Q: What does r2SCAN give for La$_2$RhGa (0 0 1) (P2$_1$/m, no. 11) (terminated by La over Ga)?
A: The outer atoms move out from slab middle (La) is -0.10 Å.

Q: What does r2SCAN give for the (101) surface of NiPt3 (I4/mmm) (ending in half a plane of Ni over Pt)?
A: The outer atoms move out from slab middle (Ni) is -0.30 Å.

Q: What does r2SCAN give for LiSrBS$_3$ (0 1 0) (Pnma, no. 62) (terminated by half a plane of Li over S)?
A: The outer atoms move out from slab middle (Li) is -0.30 Å.

Task: estimate the r2SCAN result for ZrNiAl-type LaPdSn (10$\bar{1}$0) (terminated by La over Pd).
Answer: outer atoms move out from slab middle (La) -0.18 Å

Task: estimate the r2SCAN+rVV10 result for Ba$_2$BiAlS$_5$ (0 1 0) (Cmc2$_1$, no. 36) (terminated by S over S).
Answer: outer atoms move out from slab middle (S) -0.11 Å

Task: estimate the r2SCAN result for NaCl-type sodium hydride (1 1 0) (terminated by NaH over NaH).
Answer: outer atoms move out from slab middle (H) -0.07 Å and outer atoms move out from slab middle (Na) -0.14 Å

Task: estimate the r2SCAN result for the (001) surface of Sc5ZrIn6 (Immm) (ending in Sc2In2 over ScZrIn2).
Answer: outer atoms move out from slab middle (Sc) 0.04 Å and outer atoms move out from slab middle (In) 0.03 Å

Q: What does r2SCAN+rVV10 give for zinc-blende cadmium selenide (1 0 0) (terminated by half a plane of Cd over Se)?
A: The outer atoms move out from slab middle (Cd) is -1.32 Å.

Q: What does r2SCAN give for Zr$_2$ZnN (0 1 0) (Cmcm, no. 63) (terminated by Zn over Zr)?
A: The outer atoms move out from slab middle (Zn) is -0.06 Å.

Q: What does r2SCAN give for lithium cuprate (2 0 $\bar{1}$) (C2/m, no. 12) (terminated by Li over O)?
A: The outer atoms move out from slab middle (Li) is -0.16 Å.

Q: What does r2SCAN give for ordered Hf$_{0.5}$Ti$_{0.5}$O$_2$ (1 0 1) (I4$_1$/a, no. 88) (terminated by O over Hf)?
A: The outer atoms move out from slab middle (O) is 0.05 Å.

Q: What does r2SCAN give for the (100) surface of Mg2ZrO4 (C2/m) (ending in O over Mg)?
A: The outer atoms move out from slab middle (O) is -0.05 Å.

Task: estimate the r2SCAN+rVV10 result for the (010) surface of C10H8Br4CdN2 (P21/c) (ending in H over Br, C (out of CN), half a plane of C, H, half a plane of C, half a plane of C, H, half a plane of C, N (out of CN), H and Br).
Answer: outer atoms move out from slab middle (H) -0.18 Å

Task: estimate the r2SCAN+rVV10 result for vanadium pentoxide (1 0 3) (Pnma, no. 62) (terminated by 2 O (out of VO$_2$) over O (out of VO$_2$), O, O, V, V, VO (out of VO$_2$), V (out of VO$_2$) and 2 O).
Answer: outer atoms move out from slab middle (O) -0.06 Å

Task: estimate the r2SCAN result for Ni2In-type Zr$_2$Al (10$\bar{1}$0) (terminated by half a plane of Zr over ZrAl).
Answer: outer atoms move out from slab middle (Zr) -0.40 Å

Task: estimate the r2SCAN+U result for CeB$_2$O$_4$Cl (0 1 0) (P$\bar{1}$, no. 2) (terminated by Cl over Ce, O and O).
Answer: outer atoms move out from slab middle (Cl) 0.33 Å